Formula  Case  Theory  Remark  Solute segregation energy to the lowest-energy site from a substitutional site in bulk Ru (negative if bound) [eV]
Zn impurity at the (101̄1) symmetric tilt boundary with [12̄10] tilt axis in hexagonal close-packed Ru  one impurity atom per 0.66 nm²  r²SCAN  this method missed its lab check  -0.54